Computed values

a-SiO₂ with an OH site density of 4.1 sites/nm², reaction O-H* + Ru(EtCp)2 → O-Ru(EtCp)* + EtCpH (Ru(EtCp)2 = bis(ethylcyclopentadienyl)ruthenium) at a full inhibitor layer of methanesulfonic acid (bound by MeSO3H + OH* → CH3SO3* + H2O; 3.4 per nm²), less one molecule per cell,, supercell area 1.45 nm², p_gas = 10 Pa
functional: transition-state theory on r2SCAN+rVV10
remark: not checked against measurements; from a constrained structure, not a true saddle; one patch of a glass that a learned potential made; the slab has a lower form; with estimated vibrations
base-10 logarithm of the per-site net rate in s⁻¹ at 150 °C, assuming no competing reactions: -28.7
base-10 logarithm of the per-site net rate in s⁻¹ at 250 °C, assuming no competing reactions: -23.9
base-10 logarithm of the per-site net rate in s⁻¹ at 350 °C, assuming no competing reactions: -20.6

amorphous Si3N4 with 4.3 NH2 and 4.3 NH per nm², reaction Mo(CO)6 → MoC6O6(NH2)* (in which the surface's Si-N bond parts, with what it took from the surface in brackets) at a full inhibitor layer of butanal (bound by butanal → C4H8O*; 0.9 per nm²), 1.16 nm² cell, gas at 10 Pa
functional: transition-state theory on optB88-vdW//r2SCAN+rVV10
remark: not checked against measurements; from a constrained structure, not a true saddle; its edge-sharing tetrahedra may be unusually reactive; one patch of a glass that a learned potential made; the product can fall back, so it assumes a further step that takes 1 s; the slab has a lower form; with estimated vibrations
base-10 logarithm of the per-site net rate in s⁻¹ at 150 °C, assuming no competing reactions: -9.7
base-10 logarithm of the per-site net rate in s⁻¹ at 250 °C, assuming no competing reactions: -8.3
base-10 logarithm of the per-site net rate in s⁻¹ at 350 °C, assuming no competing reactions: -8.9